First-principles data

Task: estimate the DFT (PBEsol) result for a Ba_{Sr} center in rhombohedral GaPdSrZn (space group R3m) (1 in 8).
Answer: density of states within about 0.4 eV of the Fermi level 0.472 states/eV per atom

Q: What does DFT (PBEsol) give for monoclinic C3Hf5N4Zr2 (space group Cm)?
A: The density of states within about 0.4 eV of the Fermi level is 0.240 states/eV per atom.

Q: What does r2SCAN meta-GGA give for an O_{N} center (site 3 of 4) in rhombohedral Hf3N8Ti5 (space group R-3m) (12.5% O)?
A: The density of states within about 0.4 eV of the Fermi level is 0.398 states/eV per atom.

Task: estimate the r2SCAN+rVV10 result for a neutral Se vacancy (site 1 of 2) in NbW3S4Se4 (space group P-6m2) (36-atom cell).
Answer: density of states within about 0.4 eV of the Fermi level 0.245 states/eV per atom

Q: What does rev-vdW-DF2 give for rhombohedral Ag2Mg4Pd (space group R-3m)?
A: The density of states within about 0.4 eV of the Fermi level is 0.329 states/eV per atom.

Task: estimate the WC result for triclinic Al5Co4Si (space group P-1).
Answer: density of states within about 0.4 eV of the Fermi level 0.577 states/eV per atom

Task: estimate the revTPSS result for rhombohedral Cu5Ge (space group R32).
Answer: density of states within about 0.4 eV of the Fermi level 0.274 states/eV per atom

Task: estimate the HISS+SOC result for tetragonal C3Nb2Ta (space group P4/nmm).
Answer: density of states within about 0.4 eV of the Fermi level 0.253 states/eV per atom

Task: estimate the DFT (PBEsol) result for tetragonal O4Pb2V (space group I4/mmm).
Answer: density of states within about 0.4 eV of the Fermi level 0.283 states/eV per atom, spin polarisation near the Fermi level 77.67 % and largest spin moment on one atom 0.720 μB

Task: estimate the r2SCAN meta-GGA result for tetragonal Co2IrTi (space group P4/mmm) (remark: doubtful: a missing or small moment may come from starting with too little spin, or none).
Answer: density of states within about 0.4 eV of the Fermi level 0.993 states/eV per atom

Task: estimate the r2SCAN+SOC result for a Hf_{Ti} center in L12 Ir3Ti (1 in 8).
Answer: density of states within about 0.4 eV of the Fermi level 0.691 states/eV per atom

Q: What does r2SCAN+D3(BJ) give for an As_{Cu} center in NiAs-type CuSn (25% As)?
A: The density of states within about 0.4 eV of the Fermi level is 0.382 states/eV per atom.